Calculated properties

Task: estimate the r²SCAN result for Sc2HfCu2P4 (P-3m1) (treated as non-magnetic).
Answer: calculated band gap 0.0 eV

Task: estimate the r2SCAN+U result for SnMoF6 (R-3).
Answer: calculated band gap 1.5 eV

Task: estimate the HSE result for Ba2LaPaO6 (Fm-3m).
Answer: calculated band gap 5.0 eV

Q: What does r²SCAN give for Sr2AlUO6 (P21/c)?
A: The calculated band gap is 2.1 eV.